[r2SCAN meta-GGA] tetragonal molybdenum silicide (MoSi) (P4/nmm): ρ = 7.40 g/cm^3, formation energy with respect to competing phases = 57 meV per atom, cohesive energy = 5.52 eV/atom, density of states at the Fermi level = 0.30 per eV per atom
[rev-vdW-DF2] cubic thallium fluoride (TlF) (Fm-3m): ρ = 8.45 g/cm^3; vs experiment: TlF (Pbcm): density 8.23 g/cm³ (277 K)
[r2SCAN meta-GGA] orthorhombic LaAsS (Pnma): ρ = 5.67 g/cm^3, cohesive energy = 5.15 eV/atom, density of states at the Fermi level = 0.002 per eV per atom
[r2SCAN+rVV10] Pb2(NO3)F3 (Cm): ρ = 6.55 g/cm^3, formation energy with respect to competing phases = 51 meV per atom, cohesive energy = 4.05 eV/atom
[r2SCAN+rVV10] rhombohedral KIO3 (R3m): ρ = 4.13 g/cm^3, formation energy with respect to competing phases = 9 meV per atom, cohesive energy = 3.23 eV/atom; vs experiment: KIO3 (P1): density 3930 kg/m³ (305 K)
[r2SCAN meta-GGA] monoclinic Ge2O3S (C2): ρ = 3.48 g/cm^3, formation energy with respect to competing phases = 88 meV per atom, cohesive energy = 4.58 eV/atom
[r2SCAN meta-GGA] monoclinic Na4SnGe2S6 (C2): ρ = 3.10 g/cm^3, formation energy with respect to competing phases = 6 meV per atom, cohesive energy = 3.49 eV/atom; vs experiment: Na4SnGe2S6 (monoclinic): density 3.054 g/cm³ (calculated from X-ray cell)
[r2SCAN meta-GGA] hexagonal gold iodide (AuI) (P-6m2): ρ = 6.69 g/cm^3, cohesive energy = 2.21 eV/atom, density of states at the Fermi level = 0.026 per eV per atom; vs experiment: AuI (P42/ncm): density 8.25 g/cm³ (293 K, pycnometry), cohesive energy 117.4 kcal/mol (298 K)
[r2SCAN meta-GGA] tetragonal potassium silver cadmium arsenide (KAgCdAs4) (I-4m2): ρ = 4.78 g/cm^3, formation energy with respect to competing phases = 165 meV per atom, cohesive energy = 2.44 eV/atom, density of states at the Fermi level = 0.29 per eV per atom
[r2SCAN meta-GGA] tetragonal sodium tin telluride (Na5SnTe) (P4/mmm): ρ = 2.88 g/cm^3, cohesive energy = 2.13 eV/atom, density of states at the Fermi level = 0.164 per eV per atom
[r2SCAN meta-GGA] trigonal potassium zirconium tin oxide (K2Zr2Sn2O7) (P-3): ρ = 3.77 g/cm^3, formation energy with respect to competing phases = 115 meV per atom, cohesive energy = 5.51 eV/atom
[r2SCAN meta-GGA] ZrCuSiAs-type LaZnAsO: ρ = 6.43 g/cm^3, formation energy with respect to competing phases = -132 meV per atom, cohesive energy = 4.86 eV/atom